Computed values

| compound | space group | case | functional | remark | result |
|---|---|---|---|---|---|
| Y4BiAsO4 | Cmmm | - | r2SCAN | - | density of states N(E) averaged over approximately E_F ± 0.4 eV 0.137 states/eV per atom; frequency of the highest optical mode at Γ in the computed cell 623.0 cm⁻¹ |
| Cd4RhSc | F-43m | - | PET-OMAD-S (machine-learned potential) | - | V/N 18.8 A^3/atom |
| ZrCo2Ge2 | I4/mmm | ε_biax = +0.8% in the (110) plane | PET-OMat-S (machine-learned potential) | - | V/N 14.9 A^3/atom |
| RbAsCl3F | P1 | - | r2SCAN | - | V/N 30.0 A^3/atom |
| CaRbCsBrI3 | Imm2 | - | PET-MAD-S 1.6 (machine-learned potential) | - | V/N 47.1 A^3/atom |
| GaIrMn | I4mm | keeping the MnCoGa lattice | r2SCAN | - | density of states N(E) averaged over approximately E_F ± 0.2 eV 0.759 states/eV per atom; avg. Fermi velocity v_F 3.248 10⁵ m/s; DOS spin polarization near E_F -46.00 %; maximum local spin moment 3.696 Bohr magnetons |
| GaTi4GeN2 | P-6m2 | - | LDA | - | density of states N(E) averaged over approximately E_F ± 0.2 eV 0.454 states/eV per atom |
| ZnRuTi2 | P4/mmm | +2% uniaxial deformation along [001], cell otherwise fixed | rev-vdW-DF2 | - | density of states N(E) averaged over approximately E_F ± 0.2 eV 0.482 states/eV per atom; avg. Fermi velocity v_F 3.054 10⁵ m/s; strain energy 3.214 meV/atom; uniaxial stress σ (positive in tension) 3.529 GPa |
| FrAgO2 | Cmcm | - | mTASK | doubtful | electron band mass 2.13 m_e |
| SrCaCu2Si2 | P4mm | - | PBEsol | - | density of states N(E) averaged over approximately E_F ± 0.2 eV 0.482 states/eV per atom; Hill shear modulus 34.08 GPa; E_VRH 84.96 GPa; stiffness matrix element C11 134.5 GPa; stiffness matrix element C12 20.61 GPa; stiffness matrix element C13 40.76 GPa |
| SnPbAuI7 | P1 | - | MACE-MPA-0+D3(BJ) (machine-learned potential) | - | polycrystalline shear wave velocity 1.097 km s⁻¹; Debye temperature from elastic constants 108.0 K |
| Hg4S3Se | I4/mmm | on the lattice of Cd4S3Se | LDA | - | density of states N(E) averaged over approximately E_F ± 0.2 eV 0.474 states/eV per atom |
| ordered RbLi2P0.5Sb0.5 | Pmm2 | - | PBEsol | - | enthalpy of formation -0.54 eV atom⁻¹ |
| MgLaAuP2 | P3m1 | - | PBEsol | - | Debye temperature from elastic constants 304.7 K |
| TiPbSc2O6 | R3 | - | vdW-DF3-opt1 | - | V/N 12.3 A^3/atom |
| ordered Co2AsPSe0.5S1.5 | P1 | - | r2SCAN | - | V/N 14.1 A^3/atom |